Calculated properties

At the r²SCAN level, Hg2Li5As3Se12 [P-4] shows a Bader charge of Se of -0.61 e.